CoCu in P4/nmm, #129
functional: PET-OMat-S (machine-learned potential)
remark: without LO-TO splitting
highest zone-center phonon frequency: 274 cm-1

ZrPtS$_{4}$ in P$\bar{3}$m1, #164
functional: MACE-MPA-0+D3(BJ) (machine-learned potential)
remark: without LO-TO splitting
highest zone-center phonon frequency: 331 cm-1

HfSiC$_{2}$ in P6$_{3}$mc, #186
functional: PET-MAD-S 1.6+D3(BJ) (machine-learned potential)
remark: without LO-TO splitting
highest zone-center phonon frequency: 898 cm-1

Zr$_{2}$Ta in P3m1, #156
functional: PET-MAD-S 1.6 (machine-learned potential)
remark: without LO-TO splitting
highest zone-center phonon frequency: 185 cm-1